Simulation summary

formula & symmetry & system & method & remark & result \\
\hline
α-Na$_{2}$PtO$_{3}$ & - & temperature: 300 K & r²SCAN & - & frequency ω at which the normalized cumulative κ$_{L}$ reaches 50% 86 cm-1; frequency ω at which the normalized cumulative κ$_{L}$ reaches 90% 161 cm-1 \\
double perovskite La$_{2}$NiPtO$_{6}$ & - & temperature: 300 K & r²SCAN+U & - & κ$_{ph}$ ∥ a 5.0 W/(m·K); LTC along the b-axis 4.1 W/(m·K); κ$_{ph}$ ∥ c 5.0 W/(m·K) \\
SmNi4Si & Cmmm & - & r²SCAN & - & T$_{c}$ (μ* = 0.10, no 4f moments) 0.00 K; T$_{c}$ (μ* = 0.16, no 4f moments) 0.00 K \\
SnHPO3 & Cc & - & r²SCAN+rVV10 and r²SCAN & - & stiffness coefficient c$_{46}$ -0.7 GPa \\
RbGa$_{3}$ intermetallic & I$\bar{4}$m2 & - & r²SCAN & signs depend on the cell's orientation & e$_{15}$ 0.14 C m⁻²; e$_{31}$ -0.02 C m⁻² \\
AgGaTe2 & P-4m2 & - & r²SCAN+rVV10 & without LO-TO splitting & highest optical phonon frequency at Γ 224 cm-1 \\
zinc indium telluride Zn$_{3}$In$_{2}$Te$_{6}$ & R3 & - & HSE06+SOC & - & intrinsic charge-carrier density (n$_{i}$, 900 K) 1.1e+16 cm^-3 \\
AsTeSe & C2/m & - & r²SCAN+rVV10 & - & cell volume per atom 28 Å3/atom \\
ZrPtGe & F-43m & - & r²SCAN & - & frequency of the most intense Raman mode 211 cm-1; percentage share of the strongest Raman line in the spectrum's area 96; Raman scattering efficiency of the most intense mode 6000 ×10⁻⁹ per cm per sr; total Raman scattering efficiency S 6300 ×10⁻⁹ per cm per sr; average electronic dielectric constant 15.84 \\
PdSe (palladium(II) selenide) & P4$_{2}$/m & - & HSE06+SOC & - & intrinsic charge-carrier density (n$_{i}$, 300 K) 7.6e+16 cm^-3; intrinsic charge-carrier density (n$_{i}$, 600 K) 3.8e+18 cm^-3; intrinsic charge-carrier density (n$_{i}$, 900 K) 1.9e+19 cm^-3 \\
barium manganese titanium oxide Ba$_{3}$MnTi$_{2}$O$_{9}$ & P6$_{3}$mc & - & r²SCAN+U & - & rms vibrational amplitude of oxygen in the c direction at 298 K 0.077 Å; rms displacement of O perpendicular to c at 298 K 0.078 Å \\
Ba2HoRuO6 & Fm-3m & at 300 K & r²SCAN & - & median free path of the heat carriers 14 nm; thermal-conductivity-weighted median phonon group velocity 2.8 km/s; median relaxation time τ of the heat carriers 7.2 ps \\
anti-NiAs-type rhodium monoboride & - & - & HSE06+SOC & - & intrinsic S at room temperature 0 μV/K; intrinsic S at 600 K 0 μV/K; intrinsic S at 900 K 0 μV/K \\
ordered Hg$_{0.5}$Zn$_{0.5}$S & Cm & holes & r²SCAN+SOC & The undoped crystal's own electrons and holes change the coefficient by 10 μV/K or more up to 10¹⁸ per cm³ at 900 K, and the second set's often at heavier doping and lower temperature too. Those values hang on the gap, and on giving electrons and holes the same relaxation time. r2SCAN usually makes a gap too narrow. HSE06 gives these bands a gap of 1.52 eV & highest power factor normalised by the relaxation time at room temperature 10 ×10¹⁰ W/(m K² s); highest power factor normalised by the relaxation time at 600 K 32 ×10¹⁰ W/(m K² s); highest power factor normalised by the relaxation time at 900 K 54 ×10¹⁰ W/(m K² s) \\
Cu2MoSe4 & I-42m & - & r²SCAN+rVV10 and r²SCAN & - & frequency of the most intense Raman mode 262 cm-1; percentage share of the strongest Raman line in the spectrum's area 51; Raman scattering efficiency of the most intense mode 10000 ×10⁻⁹ per cm per sr; total Raman scattering efficiency S 20000 ×10⁻⁹ per cm per sr; average electronic dielectric constant 8.22 \\
YAB (YAB) & R32 & - & r²SCAN & - & frequency of the most intense Raman mode 1023 cm-1; percentage share of the strongest Raman line in the spectrum's area 28; Raman scattering efficiency of the most intense mode 11 ×10⁻⁹ per cm per sr; total Raman scattering efficiency S 41 ×10⁻⁹ per cm per sr; average electronic dielectric constant 3.08 \\